Simulation summary

Task: estimate the r2SCAN+rVV10 result for a top Hf atom (originally bonded to 5 O) carrying 1 OCH3 (the surface has 1 H on its O atoms) on adsorbate-free amorphous HfO2 (1.19 nm² cell) (remark: one patch of a glass that a learned potential made).
Answer: Bader charge of the Hf atom 2.71 e, total Bader charge of the ligands -0.62 e, outward displacement of the Hf atom 0.22 Å, length of the Hf atom's shortest bond to the surface 2.06 Å and number of the Hf atom's remaining bonds to the surface 5

Task: estimate the r2SCAN+rVV10 result for the added Hf atom (originally bonded to 6 F) carrying 1 py (py = pyridine) on HfF4(100) with one added HfF4 unit (1.52 nm² cell).
Answer: Bader charge of the Hf atom 2.86 e, total Bader charge of the ligands 0.19 e, outward displacement of the Hf atom -0.04 Å, length of the Hf atom's shortest bond to the surface 1.97 Å and number of the Hf atom's remaining bonds to the surface 4

Task: estimate the r2SCAN+rVV10 result for a top Hf atom (originally bonded to 6 F) carrying 3 C2H5 (the surface has 3 F fewer) on amorphous HfF4 (1.39 nm² cell) (remark: one site of one small amorphous model).
Answer: Bader charge of the Hf atom 2.50 e, total Bader charge of the ligands -1.49 e, outward displacement of the Hf atom 0.14 Å, length of the Hf atom's shortest bond to the surface 2.11 Å and number of the Hf atom's remaining bonds to the surface 3

Task: estimate the r2SCAN+rVV10 result for a top Hf atom (originally bonded to 6 O) carrying 1 acac (the surface has 1 H on its O atoms) on uncovered monoclinic HfO2 (-111) (1.31 nm² cell).
Answer: Bader charge of the Hf atom 2.78 e, total Bader charge of the ligands -0.71 e, outward displacement of the Hf atom 0.11 Å, length of the Hf atom's shortest bond to the surface 2.11 Å and number of the Hf atom's remaining bonds to the surface 6